DFT results

SevenNet-0 (machine-learned potential) predicts that monoclinic Pt2NiCuAl6 (space group Cm) (remark: without LO-TO splitting) has a highest phonon wavenumber at q = 0 (without LO–TO splitting) of 350 cm-1. optB86b-vdW gives orthorhombic VW2GeSi5 (space group Fmm2) a mean density of states in a window of roughly ±0.2 eV centred on E_F of 0.329 states/eV per atom. GGA-PBEsol predicts that Ti4Rh5Al (space group P4/mmm) has a mean density of states in a window of roughly ±0.2 eV centred on E_F of 0.933 states/eV per atom, a shear modulus (VRH average) of 68.80 GPa, a VRH Young's modulus of 186.1 GPa, a c11 of 326.6 GPa, a c12 of 125.9 GPa and a c13 of 176.4 GPa. r²SCAN predicts that orthorhombic iron monoaluminide (001) (space group Imma) (film thickness 12.2 Å) has a surface formation energy of 1.70 J m⁻².